bare (110)-oriented molybdenum surface, surface Mo atom (bonded to 10 Mo, and to C, O and S of the adsorbate; 0.1 Å above the adsorbate-free surface's top heavy atom) beside intact adsorbed COS, coverage 0.89 per nm²; r2SCAN+rVV10 (remark: partly dissociated, with a bond stretched by over 18%; at best metastable, as a reacted form is lower); length of the shortest molybdenum–molybdenum bond 2.70 Å; maximum Mo–Mo bond length 3.16 Å; substrate–adsorbate bond distance d(Mo–C) 2.18 Å; substrate–adsorbate bond distance d(Mo–O) 2.28 Å; substrate–adsorbate bond distance d(Mo–S) 2.50 Å